DFT results

1. germanium (Ge), Fe in an interstitial position (Fe(i)), experimental lattice constants, +1 charge state, S = 3/2, approximate C_3v symmetry: r2SCAN on HSE06 geometries sum of Fe atomic spin populations 2.77 electrons, sum of Ge atomic spin populations 0.23 electrons
2. gallium mononitride (GaN), pair made of Fe on the Ga site and Li on the Ga site (FeGa–LiGa), charge q = +1, electron spin 3, symmetry ≈ Cs: DD-PBE0 on HSE06 geometries (remark: may be spin-contaminated) sum of Fe atomic spin populations 3.63 electrons, sum of Ga atomic spin populations 0.10 electrons, sum of Li atomic spin populations 0.07 electrons, sum of N atomic spin populations 2.21 electrons
3. indium monophosphide (InP), Fe on the In site (FeIn), net charge -1, electron spin 2, approximately tetragonal D_2d symmetry: PBEsol on HSE06 geometries (remark: a mean over unlike nuclei or directions; another electronic state than HSE06's) sum of Fe atomic spin populations 3.30 electrons, sum of In atomic spin populations 0.21 electrons, sum of P atomic spin populations 0.48 electrons
4. HfSiO4 [I41/amd], Fe on Hf's site, charge -1, spin 5/2, about D2d symmetry: DFT-HSE06 sum of Fe atomic spin populations 4.37 electrons, sum of Hf atomic spin populations 0.01 electrons, sum of O atomic spin populations 0.59 electrons, sum of Si atomic spin populations 0.02 electrons